First-principles data

- ordered Ga0.5Al0.5P [R3m], +2.4% shear deformation between [0001] and [1-100]: DFT (PBEsol) orientationally averaged effective hole mass (harmonic average) 0.281 mₑ, strain energy 1.434 meV per atom, shear component of the stress tensor 0.927 GPa